{"compound": "PdAg2", "system": "thin film exposing the (001) face, approximately 9 Å thick, {110} in cubic notation", "method": "LDA", "E_vac − E_F [eV]": 4.85}